DFT results

Formula	Symmetry	Method	Result
Ru2GaGe	P4/mmm	r²SCAN	G-modulus 88.2 GPa; Young modulus 235 GPa; Poisson ratio 0.33; calculated density 10.6 g cm⁻³; hydrostatic bulk modulus 230 GPa; universal elastic anisotropy index 0.35
K2CoNpO6	I4/mmm, No. 139	r2SCAN+U	Co–O nearest-neighbor distance 1.83 Å; Np–O nearest-neighbor distance 1.86 Å; K–O nearest-neighbor distance 2.81 Å